DFT (PBE) run on InAuSb₂ [#160] finished: density of states within about 0.2 eV of the Fermi energy = 0.661 states/eV per atom, ⟨v_F⟩ = 5.724 10⁵ m/s, G_Hill = 3.55 GPa, VRH Young's modulus = 10.38 GPa, second-order elastic constant C11 = 54.63 GPa, second-order elastic constant C12 = 42.87 GPa
revPBE run on RuCuGa₄ [#47] finished: density of states within about 0.2 eV of the Fermi energy = 0.351 states/eV per atom
rev-vdW-DF2 run on ZrSnSe₄ [#65], 1.5 GPa finished: density of states within about 0.2 eV of the Fermi energy = 0.257 states/eV per atom
DFT (PBEsol) run on ordered W₀.₂₅Mo₀.₇₅ [#123] finished: density of states within about 0.2 eV of the Fermi energy = 0.581 states/eV per atom, G_Hill = 134.9 GPa, VRH Young's modulus = 350.7 GPa, second-order elastic constant C11 = 464.8 GPa, second-order elastic constant C12 = 227.5 GPa, second-order elastic constant C13 = 182.0 GPa
LAK run on ZrTi₂N₂O [#107] finished: density of states within about 0.2 eV of the Fermi energy = 0.506 states/eV per atom
DFT (r2SCAN) run on B2 NiGa finished: density of states within about 0.2 eV of the Fermi energy = 0.406 states/eV per atom, ⟨v_F⟩ = 7.680 10⁵ m/s
rSCAN run on GeSiCSn [#31], under uniaxial strain of -3% in the [100] direction finished: density of states within about 0.2 eV of the Fermi energy = 0.280 states/eV per atom
DFT (PBEsol) run on cubic Laves phase CaPt₂, 1.5 GPa finished: density of states within about 0.2 eV of the Fermi energy = 0.706 states/eV per atom
WC run on MoNi [#123], (001) plane strained biaxially by +1.6%, remaining dimensions unchanged finished: density of states within about 0.2 eV of the Fermi energy = 1.099 states/eV per atom, ⟨v_F⟩ = 3.762 10⁵ m/s
DFT-LDA run on LaCo₂B₂ [#139], (001) plane strained biaxially by +1.6%, remaining dimensions unchanged finished: density of states within about 0.2 eV of the Fermi energy = 0.468 states/eV per atom, total energy per atom referenced to zero strain = 8.465 meV per atom, half-trace of the in-plane stress tensor (compression negative) = 6.357 GPa
SCAN run on inverse Heusler Mn₂CoGe, under uniaxial strain of +1% in the [001] direction (remark: doubtful) finished: density of states within about 0.2 eV of the Fermi energy = 0.440 states/eV per atom, ⟨v_F⟩ = 2.818 10⁵ m/s, electron spin polarization in an energy window around E_F = 97.42 %, max. atomic spin moment m_s = 3.210 Bohr magnetons
DFT (PBEsol) run on InGaSbBi [R3m], +3% biaxial strain in the (10-10) plane, other dimensions held finished: density of states within about 0.2 eV of the Fermi energy = 0.125 states/eV per atom, half-trace of the in-plane stress tensor (compression negative) = 2.508 GPa
PBE+SOC run on Hf₂Pd [#139], at the lattice parameters of Hf₂Au finished: density of states within about 0.2 eV of the Fermi energy = 0.785 states/eV per atom, ⟨v_F⟩ = 3.732 10⁵ m/s
DFT (PBEsol) run on PtPdSnSi [#26] finished: density of states within about 0.2 eV of the Fermi energy = 0.243 states/eV per atom
DFT (PBE) run on ordered In₀.₂₅Ga₀.₇₅As₀.₂₅Sb₀.₇₅ [#160] (remark: doubtful) finished: density of states within about 0.2 eV of the Fermi energy = 0.029 states/eV per atom
DFT (PBE) run on Co2PdPtNi2 [P3m1], +1.6% uniaxial strain along [0001] finished: density of states within about 0.2 eV of the Fermi energy = 1.177 states/eV per atom, electron spin polarization in an energy window around E_F = -72.01 %, max. atomic spin moment m_s = 1.825 Bohr magnetons
DFT (PBE) run on CaScGa₈ [#12], under +0.75% shear between [001] and [010] (remark: doubtful) finished: density of states within about 0.2 eV of the Fermi energy = 0.409 states/eV per atom
MS2 run on SnCuS₂ [#99] finished: density of states within about 0.2 eV of the Fermi energy = 0.332 states/eV per atom, ⟨v_F⟩ = 6.276 10⁵ m/s
rev-vdW-DF2 run on PtCu₅Al₂ [#166] finished: density of states within about 0.2 eV of the Fermi energy = 0.271 states/eV per atom
DFT (PBEsol) run on AuGa2 [Fm-3m] finished: density of states within about 0.2 eV of the Fermi energy = 0.311 states/eV per atom
DFT (PBEsol) run on PbSTe, two-dimensional (2D) nanosheet, at the lattice parameters of SnSTe finished: density of states within about 0.2 eV of the Fermi energy = 1.064 states/eV per atom
MS2 run on SbVN₂Cl₂, two-dimensional (2D) nanosheet finished: density of states within about 0.2 eV of the Fermi energy = 0.364 states/eV per atom
DFT (r2SCAN) run on NaCl-type VO finished: density of states within about 0.2 eV of the Fermi energy = 1.178 states/eV per atom, ⟨v_F⟩ = 4.179 10⁵ m/s
r2SCAN+rVV10 run on delta-TiH2 [Fm-3m] finished: density of states within about 0.2 eV of the Fermi energy = 0.553 states/eV per atom, ⟨v_F⟩ = 1.972 10⁵ m/s
rev-vdW-DF2 run on Ta₂VC₃ [#71], (100) plane strained biaxially by +1.5%, remaining dimensions unchanged finished: density of states within about 0.2 eV of the Fermi energy = 0.429 states/eV per atom
RPBE run on zinc-blende Sn₀.₅Ge₀.₅ finished: density of states within about 0.2 eV of the Fermi energy = 0.062 states/eV per atom
r2SCAN+rVV10 run on arsenolamprite (As), 1 GPa (remark: doubtful: it relaxed to a cell whose proportions differ from the given one's by over 8%) finished: density of states within about 0.2 eV of the Fermi energy = 0.018 states/eV per atom
DFT (PBEsol) run on Pt3Zn3Sn2 [Pmm2] finished: density of states within about 0.2 eV of the Fermi energy = 0.297 states/eV per atom
DFT (PBE) run on CsYMn₂O₆ [#187], at the lattice parameters of RbYMn₂O₆ finished: density of states within about 0.2 eV of the Fermi energy = 0.185 states/eV per atom, electron spin polarization in an energy window around E_F = 21.46 %, max. atomic spin moment m_s = 2.608 Bohr magnetons
DFT (PBE) run on In₃B₅C [#38] finished: density of states within about 0.2 eV of the Fermi energy = 0.221 states/eV per atom
BLYP run on theta-TaN [#187] finished: density of states within about 0.2 eV of the Fermi energy = 0.034 states/eV per atom
PBE+D3(BJ) run on TaIrS₄ [#10] finished: density of states within about 0.2 eV of the Fermi energy = 0.247 states/eV per atom